* ZnBr2, neutral Zn vacancy in a sheet, cell size N_atoms = 36: DFT (PBEsol) electron affinity χ 5.37 eV
* monoclinic CsVSe2 in #15: PBEsol+DMFT maximum PM-phase persistent d-shell moment 1.366 Bohr magnetons, max. instantaneous d moment 2.167 Bohr magnetons, effective mass enhancement 3.156
* Y2Nb3C4 in C2/m: r2SCAN+SOC (remark: doubtful: it includes the strain energy of another functional's geometry) formation energy -0.68 eV/atom
* tetragonal YRh4Si2 in #136, substitutional Sb on the Si site, 1/8 substitution: DFT (r2SCAN) DOS within ~0.4 eV of E_F 0.595 states/eV per atom
* TiGe, (001) film, about 9 Å thick, with Zr for the outermost Ti: DFT (PBEsol) work function φ 3.62 eV
* trigonal Yb3Si5 in #157, substitutional Ga on the Si site (3-fold site), 1/15 substitution: PET-OMat-S (machine-learned potential) substitutional energy 0.04 eV
* monoclinic CaH4SeO6 in #15: TASK calculated max. energy gap near E_F 6.023 eV, calculated HOMO-LUMO gap 6.023 eV
* Y2Rh5P2 in P4/mmm: r2SCAN+SOC DOS within ~0.4 eV of E_F 0.452 states/eV per atom
* tetragonal Fr2CuF5 in #123, substitutional O on the F site (5-fold site), 20% O doping: hybrid DFT (HSE06) (remark: doubtful: the k-mesh, or the interpolation on it, may be too coarse) net spin magnetisation per cell 1.8 Bohr magnetons, highest spin magnetic moment among all atomic sites 0.761 Bohr magnetons
* trigonal Y3Cu2In3 in #157, neutral In vacancy, pure-element reservoirs, 24-atom supercell: WC (remark: doubtful: it includes the strain energy of another functional's geometry) formation enthalpy 2.19 eV
* Y5RhAu4 in P4/mmm, (101) surface, 10.3 Å film: DFT (r2SCAN) average nearest-neighbor distance 2.913 Å, slab thickness d between the centres of the outermost atoms 9.748 Å, shortest nearest-neighbor distance 2.677 Å
* trigonal YGa3Al2 (11-20) surface in #164, d_slab = 6.8 Å: DFT (PBEsol) (remark: doubtful) DOS within ~0.2 eV of E_F 0.472 states/eV per atom
* K2NiF4-type Ba2SnO4, substitutional Au on the Sn site, 1/5 substitution: DFT (PBEsol) substitutional energy 5.85 eV
* Mo3MnAl2C2 in Cm: DFT (PBEsol) DOS within ~0.4 eV of E_F 0.518 states/eV per atom, spin polarization around the Fermi energy -15.24 %, highest spin magnetic moment among all atomic sites 1.561 Bohr magnetons
* hexagonal YCu3Al2 in #191, neutral Al vacancy, cell size N_atoms = 54: DFT (PBEsol) DOS within ~0.4 eV of E_F 0.475 states/eV per atom
* NaTl2MnCl6 in I4/m: PBEsol+DMFT maximum PM-phase persistent d-shell moment 4.040 Bohr magnetons, max. instantaneous d moment 4.125 Bohr magnetons
* Na3SmBr6 in R-3, I substituting for Br, 8.33% I: DFT (PBEsol) DOS within ~0.4 eV of E_F 0.681 states/eV per atom, spin polarization around the Fermi energy 93.51 %, net spin magnetisation per cell 10 Bohr magnetons, highest spin magnetic moment among all atomic sites 5.223 Bohr magnetons
* hexagonal MgPdGa in #189: r2SCAN-L formation energy -0.53 eV/atom
* HfPt5Al in P4/mmm: DFT (r2SCAN) DOS within ~0.4 eV of E_F 0.324 states/eV per atom
* tetragonal Ta8Zn (100) surface in #139, d_slab = 9.6 Å: DFT (r2SCAN) work function φ 3.89 eV
* Sr2HfSnO6 in I4/m, (100) surface, 11.4 Å film: SevenNet-0 (machine-learned potential) surface energy 1.08 J m-2
* tetragonal W2Pd in #129: DFT (PBEsol) mean atomic volume 15.3 Å³/atom
* γ-Ba4Ta2O9 in #176: optB86b-vdW calculated max. energy gap near E_F 4.132 eV, calculated HOMO-LUMO gap 4.132 eV
* monoclinic Ca2ZrSnP3N in #6: GAM mean atomic volume 20.6 Å³/atom